cubic CsGeI3: theory against experiment

### Lattice constant a
| source | value | notes |
|---|---|---|
| DFT (PBEsol) | 5.836 Å | calculated |
| r2SCAN meta-GGA | 5.928 Å | calculated |
| DFT (PBE) | 6.018 Å | calculated |
| experiment | 6.05 Å | cubic perovskite, 573 K |